Within LDA, a sheet of SnCuO<sub>2</sub> [P4mm, No. 99] (1 ML) (remark: doubtful) is found to have an E<sub>vac</sub> − E<sub>F</sub> of 5.10 eV.
A (11-20) film of InN (thickness ≈ 7 Å, Ga substituted for the outermost In) was studied in PBE, where its average nearest-neighbour interatomic distance equals 1.954 Å, its vertical distance between the top and bottom atoms equals 4.861 Å and its nearest-neighbor distance between a substituted site and the rest of the film equals 1.870 Å.
Within optB88-vdW, a neutral Si-on-Ti antisite in C49 TiSi2 [Cmcm] (30-atom cell, Si-rich) (remark: doubtful: it includes the strain energy of another functional's geometry) is found to have a formation enthalpy of 3.26 eV.
Mo-site Nb (NbMo) in MoN<sub>2</sub> [P6<sub>3</sub>/mmc, No. 194] (site fraction 1/8) was studied in PBEsol, where its cell parameter a equals 2.899 Å, its c equals 7.724 Å, its avg. dopant–NN distance (6 neighbors) equals 2.105 Å and its relative change in volume per atom equals 0.993 %.
A neutral N vacancy (site 2 of 8) in Zn4Si3GeN8 [P1] (32-atom cell) was studied in r2SCAN, where its net spin magnetisation per cell equals 0.998 μ_B and its largest atomic spin magnetic moment equals 0.154 μ_B.
HfSnSi<sub>2</sub>O<sub>8</sub> [I-4m2, No. 119] was studied in PBE, where its cell parameter a equals 6.605 Å and its c equals 6.051 Å.
Within SevenNet-0 (machine-learned potential), LaYO3 [P3m1] is found to have a formation energy from the elements of -3.47 eV atom⁻¹.
Within SevenNet-0 (machine-learned potential), a (100)-oriented Pd<sub>2</sub>SnGe surface [Pmn2<sub>1</sub>, No. 31] (slab thickness = 7.1 Å) is found to have a surface formation energy of 0.76 J/m2.
a (001)-oriented rocksalt HfN surface [Fm-3m, No. 225] (slab thickness = 4.5 Å) was studied in r2SCAN+SOC, where its N(E) within ~0.2 eV of E<sub>F</sub> equals 0.463 states/eV per atom.
A sheet of Sn<sub>2</sub>Ge<sub>2</sub>Se<sub>3</sub>Te [Pm, No. 6] (2-layer-thick film) was studied in optB88-vdW (remark: doubtful), where its VBM depth below vacuum equals 4.28 eV.
Within optB88-vdW, Si6C4SnGe [P1] (remark: doubtful: it includes the strain energy of another functional's geometry) is found to have a ΔE<sub>mix</sub> vs. P21 Si<sub>3</sub>C<sub>2</sub>Ge and P21 Si<sub>3</sub>C<sub>2</sub>Sn of 16.30 meV/atom.
A neutral Li interstitial defect (Li<sub>i</sub>) in WSe<sub>2</sub> [P6<sub>3</sub>/mmc, No. 194] (24-atom supercell at -4.5% equibiaxial strain parallel to (0001), Se-rich growth conditions) was studied in PBE+D3(BJ), where its formation enthalpy equals 0.15 eV.
In experiments on ZnS (zincblende, F-43m), the electron affinity is 3.9 eV. Within RPBE+U, the (11-20) surface of 9R-ZnS [R3m] (3.8 Å film) is found to have an EA of 3.04 eV.
Within rSCAN, neutral interstitial Cr (Cr<sub>i</sub>) in Cr<sub>2</sub>O<sub>3</sub> [R-3c, No. 167] (simulation box of 40 atoms) is found to have a net spin magnetisation per cell of 0.000 μ_B and a largest atomic spin magnetic moment of 2.739 μ_B.
InAlN<sub>2</sub> [Pmn2<sub>1</sub>, No. 31] was studied in SevenNet-0 (machine-learned potential), where its formation energy from the elements equals -0.63 eV atom⁻¹.
Measurements on SiO2 (amorphous) find an ionisation energy of 9.4 eV. Within PBE, the (100) surface of SiO2 [Pna21] (10.3 Å film) is found to have a VBM depth below vacuum of 6.98 eV.
Within RPBE, a (11-20) film of AgAl<sub>3</sub> (thickness ≈ 10 Å, Zn substituted for the outermost Ag) is found to have an E<sub>vac</sub> − E<sub>F</sub> of 3.78 eV.
HfSi2N4 [P21/m] was studied in GFN1-xTB (tight binding), where its V/N equals 12.8 Å³ per atom.
Within PBEsol, P-site As (AsP) in Nb<sub>3</sub>CP<sub>2</sub> [R32, No. 155] (site fraction 1/8) is found to have a cell parameter a of 5.627 Å, a c of 9.434 Å, an avg. dopant–NN distance (6 neighbors) of 2.525 Å and a relative change in volume per atom of 0.911 %.
A neutral O interstitial in rock-salt NaBr [Fm-3m] (32-atom cell) was studied in PBE, where its displacement d<sub>max</sub> of the most displaced host atom equals 0.682 Å.
Within EAM (force field), a (100)-oriented Au<sub>2</sub>Cu<sub>5</sub> surface [C2/m, No. 12] (slab thickness = 13.1 Å) is found to have a surface formation energy of 1.68 J/m2.
W<sub>2</sub>GeSi<sub>3</sub> [P2/m, No. 10] was studied in r2SCAN, where its N(E) within ~0.4 eV of E<sub>F</sub> equals 0.124 states/eV per atom.
a (110)-oriented Cs<sub>3</sub>CoF<sub>6</sub> surface [Fm-3m, No. 225] (slab thickness = 10.2 Å) was studied in PBE (remark: not the ground state; doubtful: the run may have ended in a false, metastable or unconverged electronic or spin state), where its largest atomic spin magnetic moment equals 3.005 μ_B.
Within vdW-DF-cx, MgCd<sub>3</sub>Se<sub>2</sub>TeS [Pm, No. 6] is found to have a calculated band gap of 0.82 eV.